cubic diamond (C), substitutional vanadium, charge 0, spin 1/2, about D2d symmetry, nucleus: C with 4 C at 1.54 to 1.56 Å, 2.96 Å from the atom with the most spin, mean of 8 alike | hybrid DFT (HSE06) | carbon-13 contact hyperfine coupling: 0.09 MHz | b(¹³C) (where A∥ = a + 2b): 0.82 MHz | spin density integrated over the atom's Voronoi cell: 0.001 electrons | p-projected spin magnetization within the atom's PAW sphere: -0.001 electrons
3C-SiC, Cu substituting for Si (Cu_Si), 3C polytype, charge +1, spin 1, about C3v symmetry, nucleus: C with 3 Si at 1.89 Å and 1 Cu at 2.03 Å, 2.03 Å from the atom with the most spin | hybrid DFT (HSE06) | carbon-13 contact hyperfine coupling: 1.81 MHz | b(¹³C) (where A∥ = a + 2b): -2.61 MHz | spin density integrated over the atom's Voronoi cell: -0.011 electrons | p-projected spin magnetization within the atom's PAW sphere: -0.005 electrons